DFT results

LaCu<sub>5</sub> (F-43m) by AM05 → near-Fermi-level density of states (DOS, window half-width ≈ 0.2 eV) 0.481 states/eV per atom
C<sub>7</sub>H<sub>9</sub>NO<sub>6</sub>S (P-1), under 1.5 GPa pressure by r2SCAN+D3(BJ) (remark: without LO-TO splitting) → highest Γ-point phonon frequency 3245 1/cm
SrZrN<sub>2</sub> (I-42d), under 4.5 GPa pressure by HSE06 → computed direct band gap 3.690 eV, direction-averaged hole mass m<sub>h</sub> (harmonic mean) 0.975 m_0
Na<sub>2</sub>AgAuSe<sub>2</sub> (P-6m2) by r2SCAN → cell volume per atom 22.7 Å^3/atom
Pb<sub>2</sub>Zn<sub>2</sub>SeTe<sub>3</sub> (P3m1) by PBE0 → computed E<sub>gap</sub> 1.81 eV
KInBr<sub>3</sub> (R-3) by SevenNet-l3i5 (machine-learned potential) → minimum optical phonon frequency ω<sub>min</sub> at the Γ point (imaginary modes negative) 32.56 1/cm
C<sub>5</sub>H<sub>4</sub>I<sub>2</sub>OS<sub>2</sub> (C2/c) by r2SCAN+D3(BJ) → K<sub>0</sub> 12 GPa
HfCoIn<sub>5</sub> (P4/mmm) by HSE06 → c<sub>33</sub> 142.0 GPa, c<sub>44</sub> 27.78 GPa, Hill-averaged Poisson ratio 0.329, polycrystalline longitudinal elastic wave velocity v<sub>l</sub> 3.835 km s⁻¹, v<sub>t</sub> (polycrystal) 1.935 km s⁻¹, Debye temperature from elastic constants 235.4 K
C<sub>14</sub>H<sub>10</sub>N<sub>4</sub>O<sub>4</sub> (P-1), under 0.5 GPa pressure by HSE06+D3 → computed direct band gap 4.235 eV
Ba<sub>2</sub>PtNiO<sub>6</sub> (Fm-3m) by r2SCAN → near-Fermi-level density of states (DOS, window half-width ≈ 0.2 eV) 0.429 states/eV per atom, spin polarization P close to the Fermi level -99.09 %, largest atomic spin magnetic moment 1.730 μB
Sn<sub>4</sub>BiAs<sub>2</sub> (P1) by PBEsol → cell volume per atom 29.9 Å^3/atom
1T-TiTe<sub>2</sub>, ε<sub>biax</sub> = -3% in the (11-20) plane by r2SCAN+D3(BJ) → near-Fermi-level density of states (DOS, window half-width ≈ 0.2 eV) 0.414 states/eV per atom, average Fermi velocity 4.305 10⁵ m/s, E<sub>strained</sub> − E<sub>unstrained</sub> 11.85 meV/atom, mean in-plane stress (negative in compression) -2.557 GPa
Fe<sub>6</sub>PtPdIr<sub>2</sub> (P4mm) by HSE06 (remark: not the ground state; doubtful: it relaxed to a cell whose proportions differ from the given one's by over 8%) → near-Fermi-level density of states (DOS, window half-width ≈ 0.2 eV) 0.250 states/eV per atom, spin polarization P close to the Fermi level -18.77 %, largest atomic spin magnetic moment 3.652 μB
BiSb<sub>3</sub>P<sub>4</sub>Te<sub>4</sub> (P1) by HSE06+D3(BJ) → computed direct band gap 0.870 eV
Pd<sub>5</sub>PbAs (P4/mmm), (001)-plane biaxial strain: -2.4%, cell clamped out of plane by PBEsol → 589 nm reflectivity 63.55 %, refractive index at 589 nm 3.239, optical extinction coefficient at a wavelength of 589 nm 4.192, refractive index at 193 nm 1.606, optical extinction coefficient at a wavelength of 193 nm 1.787
HfZr<sub>2</sub>Pt<sub>2</sub>NiAl<sub>3</sub> (Cm) by PBEsol → ΔH<sub>f</sub> -0.93 eV atom⁻¹
antiperovskite Sr<sub>3</sub>SnO (Pm-3m), ε<sub>biax</sub> = -1% in the (001) plane by r2SCAN → cell volume per atom 27.0 Å^3/atom
CuO (P4/nmm) by TPSS → computed E<sub>gap</sub> 0.00 eV
Cs<sub>2</sub>ScAlC<sub>4</sub>O<sub>12</sub> (P-1) by HSE06 → electron band mass 1.62 m_0
Ti<sub>5</sub>Co<sub>4</sub>Pt (P4/mmm) by optB88-vdW → magnetic moment 0.28 μB per atom
SrLaCu<sub>2</sub>In<sub>12</sub> (I4/mmm) by PBEsol → near-Fermi-level density of states (DOS, window half-width ≈ 0.4 eV) 0.341 states/eV per atom
Cu<sub>4</sub>AlInS<sub>6</sub> (Cm), under uniaxial strain of +2% in the [001] direction, other dimensions fixed by HSE06 → near-Fermi-level density of states (DOS, window half-width ≈ 0.4 eV) 0.421 states/eV per atom, E<sub>strained</sub> − E<sub>unstrained</sub> 2.679 meV/atom, uniaxial normal stress (compression negative) 2.213 GPa
K<sub>2</sub>ZnCl<sub>2</sub>Br<sub>2</sub> (I4/mmm), lattice parameters set to K<sub>2</sub>CdCl<sub>2</sub>Br<sub>2</sub> values by SCAN (remark: doubtful) → direction-averaged hole mass m<sub>h</sub> (harmonic mean) 2.036 m_0
Ti<sub>2</sub>NiPt (Pmm2), under 2 GPa pressure by HSE03+SOC → computed E<sub>gap</sub> 0.00 eV